| compound | space group | theory | high-frequency relative permittivity |
|---|---|---|---|
| BiCl3 | Pnma | r²SCAN | 4.68 |
| GePb3S4 | P2_13 | r²SCAN | 11.02 |